DFT results

| Formula | Case | Method | Remark | ¹⁷O quadrupolar coupling constant C_Q [MHz] | Asymmetry parameter η of the electric field gradient tensor |
|---|---|---|---|---|---|
| melt-quenched amorphous InGaZnO4 (quench rate 3 K/ps) | O atom (bonded to 2 Ga and 1 Zn at 1.83 to 1.97 Å), defect-free, quenched sample 3 | DFT-r2SCAN | such values missed their lab check; a learned potential made the glass | 5.91 | 0.33 |